r2SCAN meta-GGA gives FeCu3Al4 (P4/mmm) a magnetic moment of 0.00 μB/atom.
r2SCAN meta-GGA gives ScRh2 (Fd-3m) (remark: metallic, and in good metals electrons carry most of the heat) a B/G of 2.33, a longitudinal wave velocity of 5.89 km s⁻¹, a speed of sound (transverse waves) of 3.08 km s⁻¹, an average acoustic velocity of 3.44 km s⁻¹, a Debye characteristic temperature of 405 K and a minimal lattice thermal conductivity (k_min) of 1.0 W/(m·K).
r2SCAN meta-GGA predicts that BaIrSn2 (Cmcm) has a second-order elastic constant C44 of 25.5 GPa, a second-order elastic constant C55 of 59.9 GPa and a second-order elastic constant C66 of 18.9 GPa.
r2SCAN+U gives CeYbSi2O7 (C2) a worst-axis ρ0λ of 937 ×10⁻¹⁶ Ω m².
r2SCAN meta-GGA gives Ca2LaPd2 (P21/m) a calculated bandgap of 0.00 eV.
r2SCAN meta-GGA predicts that Sr2Ag3Ga (Pmm2) has a reflectivity (450 nm) of 64 %, a reflectivity (550 nm) of 61 %, a reflectivity (633 nm) of 58 % and a reflectivity (650 nm) of 58 %.
r2SCAN meta-GGA predicts that Hf4NbIn3 (P4/mmm) has a real permittivity ε′ at 633 nm of 0.96 and an imaginary part of the dielectric function at 633 nm of 24.
r2SCAN meta-GGA predicts that Ba4PdTaO8 (Cmmm) has a maximum local spin magnetic moment μ_spin within a sphere of 0.58 Bohr magnetons.
r2SCAN meta-GGA gives BaAu6Ge2 (P4/mmm) a V/N of 20.6 Å3/atom.
r2SCAN meta-GGA gives CaYMg14 (P-6m2) a width of the hyperbolic region of 0.00 eV and a mean interband ε″ (800–2500 nm) of 69.
r2SCAN meta-GGA gives Ca2Zn7In (P-4m2) a bare plasma frequency ωpl of 6.41 eV, a root-mean-square Fermi velocity of 8.64 ×10⁵ m/s, a ρλ of 10.8 ×10⁻¹⁶ Ω m², a minimum plasma frequency of 5.84 eV, a maximum plasma frequency of 6.68 eV and a ρλ along the most favorable axis of 9.64 ×10⁻¹⁶ Ω m².
r2SCAN meta-GGA gives Ba3LaAu2Ga6 (P6/mmm) an ε2 at 0.5 eV excluding the intraband (Drude) term of 38, an ε2 at 0.75 eV excluding the intraband (Drude) term of 28, an ε2 at 1 eV excluding the intraband (Drude) term of 29, an ε2 at 1.25 eV excluding the intraband (Drude) term of 27, an ε2 at 1.5 eV excluding the intraband (Drude) term of 19 and an ε2 at 2 eV excluding the intraband (Drude) term of 11.
r2SCAN meta-GGA predicts that LaFe2P2 (I4/mmm) has a mean Bader atomic volume of lanthanum of 21.5 Å3, a mean Bader atomic volume of iron of 11.4 Å3 and a mean Bader atomic volume of phosphorus of 20.1 Å3.
r2SCAN meta-GGA gives Sc3Hf3FeBi2 (P-62m) a magnetic moment of 0.35 μB/atom.
r2SCAN meta-GGA predicts that CaY4Mg5 (P4/mmm) has a mean Bader atomic volume of calcium of 17.9 Å3, a mean Bader atomic volume of yttrium of 24.2 Å3 and a mean Bader atomic volume of magnesium of 33.9 Å3.
r2SCAN meta-GGA predicts that ZrPd9Sn2 (P4/mmm) has a Zr 4d orbital occupancy per atom of 2.8, a centroid of the occupied Zr 4d PDOS (EF = 0) of -3.27 eV, a Pd 4d orbital occupancy per atom of 9.3, a centroid of the occupied Pd 4d PDOS (EF = 0) of -3.09 eV, a Sn 5s orbital occupancy per atom of 1.4 and a centroid of the occupied Sn 5s PDOS (EF = 0) of -7.77 eV.
r2SCAN meta-GGA gives CaIr3Ga2 (P6/mmm) a worst-axis ρ0λ of 16.8 ×10⁻¹⁶ Ω m².
r2SCAN meta-GGA gives Sc6TaO12 (R-3) a hydrostatic bulk modulus of 158 GPa.
r2SCAN meta-GGA predicts that SrCu2F11 (I4/mcm) has a magnetic moment of 0.00 μB/atom.
r2SCAN meta-GGA gives Sm3FeGaS7 (P63) a S 3p orbital occupancy per atom of 4.7 and a centroid of the occupied S 3p PDOS (E_VBM = 0) of -3.20 eV.
r2SCAN meta-GGA predicts that Sr2Rh4GaSb3 (P-4m2) has a V/N of 21.2 Å3/atom.
r2SCAN meta-GGA gives Gd5Si3C (P63/mcm) a calculated density of 7.11 g/cc.
r2SCAN meta-GGA predicts that Ca3Au8Sn3 (C2/m) has a calculated Eg^SOC of 0.00 eV.
r2SCAN+rVV10 shifted to the HSE06 gap gives CaY2Po4 (P2/m) a refractive index n for 589 nm light polarised at 29° to the c axis of 3.34, a refractive index n along [010] at λ = 589 nm of 3.71 and a 589 nm refractive index along an indicatrix axis inclined at 11° to a of 3.96.